Calculated properties

| Formula | Symmetry | Method | Remark | Result |
|---|---|---|---|---|
| orthorhombic Ni2Ge(100)/rhombohedral Al2O3(11-23) interface | - | r2SCAN+rVV10 | this method failed a lab check: work of separation | interfacial work of separation 1.36 J m-2 |
| P3121 BeF2(10-10) on P3121 GeO2(10-11) | - | r2SCAN+rVV10 | - | shortest distance across the interface 1.48 Å |
| BeZn2P2 | P42/nmc | r2SCAN | - | E_form -0.26 eV per atom |
| Mg4As2O9 | P-3c1 | r2SCAN | - | shear elastic modulus 96 GPa; tensile modulus 241 GPa |
| orthorhombic Nb2IrBe2 | Immm | PBEsol | - | volume 13.0 Å^3/atom |
| InGaAs (37.5% In)/InAlAs (12.5% In) heterojunction on In0.125Ga0.875As(001) | - | HSE06 with spin–orbit coupling | - | conduction-band offset (second layer minus the first layer) 0.598 eV; valence-band offset (first layer minus the second layer) 0.560 eV; calculated bandgap of the first layer 0.792 eV; calculated bandgap of the second layer 1.95 eV |
| cubic NaCl(100)/fluorite CaF2(110) interface, lattice match 2 | - | r2SCAN+rVV10 | - | interfacial work of separation 0.334 J m-2; shortest distance across the interface 2.33 Å; interface dipole (ID) 0.556 eV |
| NaTa0.25Sb0.75O3/AgNbO3 on GdScO3(001) | - | a dielectric-dependent hybrid with spin–orbit coupling | - | valence-band offset (first layer minus the second layer) -1.30 eV; calculated bandgap of the first layer 3.91 eV; calculated bandgap of the second layer 2.27 eV |
| cubic NaCl(100)/tetragonal LaOBr(001) interface | - | r2SCAN+rVV10 with HSE06 band edges | - | valence-band offset (film minus the substrate) 0.189 eV; conduction-band offset (film minus the substrate) 1.85 eV |
| D03 Fe3Ga | - | r2SCAN | - | D_calc 8.10 g/cc; energy above the lowest-energy combination of other phases 65 meV atom⁻¹; cohesive energy per atom 4.27 eV per atom; electronic density of states at the Fermi level N(EF) 1.19 per eV per atom |
| fcc Au(110)/orthorhombic P2O5(100) Schottky contact | - | r2SCAN+rVV10 with HSE06 band edges | this method failed a lab check: a barrier's change between two metals on one substrate | n-SBH 1.55 eV; p-SBH 6.06 eV |
| hexagonal Tb(0001)/AuCu3-type TmIn3(100) interface, lattice match 3 | - | r2SCAN+rVV10 | - | interfacial work of separation 2.67 J m-2; shortest distance across the interface 3.11 Å; Φ(film) − Φ(substrate) -0.962 eV |
| a-BeZrO3/4H-SiC | - | dielectric-dependent PBE0 | a learned potential made the glass | calculated Eg (insulator) 6.05 eV |
| hexagonal Y5C2Te3 | P-6m2 | r2SCAN+rVV10 | the magnetic order is undecided | magnetic moment 0.08 μ_B/atom |
| WSTe/ZrS2 vdW heterojunction | - | r2SCAN+rVV10 with HSE06 band edges | unreliable, as it has next to no gap | conduction-band offset (top layer minus the bottom layer) 1.45 eV |
| rhombohedral NdAlO3(01-12)/monoclinic AlGa3N4(010) [wurtzite (11-20)] interface | - | r2SCAN+rVV10 | - | shortest distance across the interface 1.77 Å |